Simulation summary

AsCl3 (R-3, rhombohedral), pressurized to 1 GPa | rev-vdW-DF2 | electron effective mass 1.09 m₀
calcite LuBO3 (R-3c), -2% biaxial strain in the (0001) plane | DFT (r2SCAN) | electron effective mass 0.50 m₀
Bi3SbSe3Te3 (R3m, rhombohedral) | PBE+D3(BJ) | heat of formation -0.3 eV per atom
ZrCuSi2 (zirconium copper silicide) (P4/nmm, tetragonal), -3% biaxial strain parallel to (001) | DFT-PBEsol | average volume per atom 15 Å^3/atom
ZrSi3C2Ge2 (Amm2, orthorhombic), pressurized to 10 GPa | DFT (LDA) | calculated band gap 0.0 eV
BiNbC2 (bismuth niobium carbide) (P63mc, hexagonal) | PBE+D3(BJ) | direction-averaged hole mass mh (harmonic mean) 0.351 m₀
KLaTi2O6 (potassium lanthanum titanium oxide) (P4/mmm, tetragonal), -0.8% biaxial strain parallel to (001) | DFT-PBE | calculated band gap 1.9 eV
Ag2S (silver sulfide) (Cmcm, orthorhombic), +2.4% biaxial (100) strain at constant perpendicular cell length | DFT-PBE | strain energy per atom 4.444 meV/atom | mean in-plane stress (negative in compression) 1.168 GPa
RuAl2 (Fddd), +2% uniaxial strain along [100] | DFT-PBEsol | lowest optical phonon frequency at Γ (imaginary shown as negative) 118.2 1/cm
MgZn2O3 (Cm) | rigid-ion Morse (force field) | total energy minus that of the Cmc21 configuration in which 56% of pairs are unlike 0.661 meV/atom
InAl2N3 (P3m1), -1% uniaxial strain along [1-100] | HSE06@PBE | calculated Eg (direct) 1.592 eV
Nb3Co3GeSi2 (P-6, hexagonal) | SevenNet-l3i5 (machine-learned potential) | heat of formation -0.6 eV per atom
Pb4SSe3 (Imma, orthorhombic) | DFT-PBEsol | heat of formation -0.6 eV per atom
BiSbSeTe2, sheet | DFT-PBE | lowest optical phonon frequency at Γ (imaginary shown as negative) 37.96 1/cm
CaGa2S4 (calcium gallium sulfide) (Cccm, orthorhombic), uniaxially strained by +1.5% along [100] | DFT-PBEsol (remark: doubtful) | direction-averaged hole mass mh (harmonic mean) 0.724 m₀
TaTe2 (tantalum telluride), two-dimensional (2D) nanosheet | DFT-PBE | mean density of states in a window of roughly ±0.2 eV centred on EF 0.728 states/eV per atom
Sn3HgSe4 (tin mercury selenide) (R-3m, rhombohedral) | MACE-MPA-0 (machine-learned potential) | second-order elastic constant C11 60.06 GPa | second-order elastic constant C12 45.14 GPa | second-order elastic constant C13 41.17 GPa | second-order elastic constant C33 62.07 GPa | second-order elastic constant C44 -12.65 GPa
Hg2ZnS2Se (P3m1) | PET-OMAD-S (machine-learned potential) | average volume per atom 24 Å^3/atom
Ta-Cu compound TaCu (Pm-3m, cubic) | DFT-PBEsol | volumetric mass density 13.86 g cm⁻³ | mean NN distance 2.670 Å | length of lattice vector a 3.083 Å | average distance from the Ta site to its 8 nearest neighbors 2.670 Å
CoNiGeSi (P21), +2% biaxial strain in the (001) plane | DFT-PBEsol | average volume per atom 12 Å^3/atom
SnSiO4 (F-43m, cubic), pressurized to 2 GPa | RPBE (remark: doubtful) | direction-averaged hole mass mh (harmonic mean) 2.574 m₀
GeBi2Te4, two-dimensional (2D) nanosheet, in-plane εxx = εyy = +3% | revPBE (remark: doubtful) | E_vac − E_VBM 4.7 eV
ZnIn2O4 (zinc indium oxide) (Pnma, orthorhombic), pressurized to 3 GPa | DFT-PBEsol | distance from O to its farthest first-shell neighbor 2.234 Å | volumetric strain -2.710 %
CsCl (P63/mmc) | PBE+D4 (remark: doubtful: it includes the strain energy of another functional's geometry) | E − E_rocksalt 60.31 meV/atom